Calculated properties

[PBEsol] anti-CdI2-type Ti2O, at 6 GPa: ρλ figure of merit for basal-plane transport = 22.11 10⁻¹⁶ Ω m², ρ0 × λ (∥ c) = 10.43 10⁻¹⁶ Ω m²
[PBE] γ-TiAl (P4/mmm), at 6 GPa: ρλ figure of merit for basal-plane transport = 7.924 10⁻¹⁶ Ω m², ρ0 × λ (∥ c) = 10.01 10⁻¹⁶ Ω m²